1. lanthanum aluminum fluoride (LaAlF6) (Fm-3m): AM05 ⟨ε∞⟩ 1.972, mean long-wavelength refractive index 1.404, optical anisotropy Δn (ne − no) 0.000
2. open-framework Si (Si24) (Cmcm), -0.5% biaxial strain in the (010) plane: GFN1-xTB (tight binding) lowest zone-center optical phonon frequency (negative if imaginary) 44.95 cm^-1